First-principles data

According to PET-OMat-S (machine-learned potential), InAlB2N4 in Pm, monoclinic (+3% (010) biaxial strain) has a total energy per atom referenced to zero strain of 23.39 meV per atom and an avg. in-plane stress (+ = tension) of 11.20 GPa. According to LDA, PbSnCdSe3 (lead tin cadmium selenide) in I4mm, tetragonal (under an applied pressure of 2 GPa) (remark: doubtful) has a N(E) within ~0.2 eV of EF of 0.071 states/eV per atom. According to PBE, GaAlPBi in Pmm2, orthorhombic has a lattice constant a of 4.187 angstrom, a cell parameter along the b axis of 4.206 angstrom, a lattice constant c of 6.016 angstrom, a calculated density of 5.278 g/cm³ and an average nearest-neighbor distance of 2.522 angstrom. At the revPBE level, a free-standing 2D crystal of BiSbI6 shows an E_vac − E_CBM of 4.0 eV. According to r2SCAN, the W-Pt compound WPt in P4/mmm, tetragonal has a lowest zone-centre optic mode frequency (negative when imaginary) of 104.9 cm^-1. According to PBE, Mn2STe in Pm, monoclinic (under uniaxial strain of -0.75% in the [100] direction) (remark: doubtful: the gap is so narrow that the bands may be inverted) has an effective mass of electrons of 2.95 mₑ. At the r2SCAN level, GeSi5N8 in Pm, monoclinic (under uniaxial strain of -1% in the [010] direction) shows a lattice constant a of 7.673 angstrom, a cell parameter along the b axis of 2.906 angstrom, a lattice constant c of 7.698 angstrom, a calculated density of 3.626 g/cm³, an average nearest-neighbor distance of 1.734 angstrom and a minimum distance from N to its nearest neighbors of 1.711 angstrom. According to PBEsol, Zr3Si3N8 in R-3m, rhombohedral has a volume of 11 A^3/atom.